DFT results

| Crystal | Space group | System | Theory | Result |
|---|---|---|---|---|
| MnCoGa$_2$ | No. 62 | - | DFT-r2SCAN | modulus of rigidity 45 GPa; tensile modulus 120 GPa |
| TmHO | No. 216 | temperature: 300 | Boltzmann equation in the hybrid HSE06 | average κ$_L$ at room temperature (HSE06, BTE) 32.94 W/(m·K); lattice thermal conductivity along the least conductive direction at room temperature (BTE, HSE06) 32.94 W/(m·K); lattice thermal conductivity anisotropy ratio κ$_{max}$/κ$_{min}$ at room temperature (BTE, HSE06) 1.00; mean relative phonon linewidth at room temperature (BTE, HSE06) 0.99 %; fractional contribution of the wave-like channel to κ$_{ph}$ at room temperature (BTE, HSE06 force constants) 0.27 % |